PBEsol on HSE06 geometries gives a Zn-vacancy complex (Zn(Si)–V(Si)) in diamond cubic elemental silicon (charge -1, spin 1/2, about Cs symmetry, nucleus: Si with 4 Si at 2.35 to 2.36 Å, 3.98 Å from the atom with the most spin, mean of 2 alike) (remark: the isotropic part lacks core polarization) an isotropic ²⁹Si hyperfine coupling a of -6.23 MHz and an axial ²⁹Si hyperfine coupling b (A∥ = a + 2b) of -2.35 MHz.
PBEsol on HSE06 geometries predicts that Si-site Pt (Pt(Si)) in quartz (silicon dioxide) in P3₂21 (charge 0, spin 1, about C2 symmetry, nucleus: Si with 4 O at 1.60 to 1.62 Å, 3.3 Å from the atom with the most spin, mean of 2 alike) (remark: the isotropic part lacks core polarization) has an isotropic ²⁹Si hyperfine coupling a of 2.98 MHz and an axial ²⁹Si hyperfine coupling b (A∥ = a + 2b) of -0.45 MHz.
DD-PBE0 on HSE06 geometries gives a pair made of a missing N atom and an interstitial H atom (V(N)–Hᵢ) in beta-trisilicon tetranitride in P6₃/m (charge -3, spin 1/2, on the N site with 3 Si at a mean 1.74 Å, about Cs symmetry, nucleus: Si with 4 N at 1.69 to 1.77 Å, 3.41 Å from the atom with the most spin) (remark: the isotropic part lacks core polarization) an isotropic ²⁹Si hyperfine coupling a of -44.1 MHz and an axial ²⁹Si hyperfine coupling b (A∥ = a + 2b) of -2.20 MHz.
HSE06 predicts that a pair made of an interstitial O atom and an interstitial O atom (Oᵢ–Oᵢ) in 4H-carborundum (4H polytype, charge +1, spin 1/2, about Cs symmetry, nucleus: Si with 4 C at 1.81 to 1.89 Å, 1.81 Å from the atom with the most spin, mean of 2 alike) (remark: this charge is never the stable one; the isotropic part lacks core polarization) has an isotropic ²⁹Si hyperfine coupling a of 25.6 MHz and an axial ²⁹Si hyperfine coupling b (A∥ = a + 2b) of 1.08 MHz.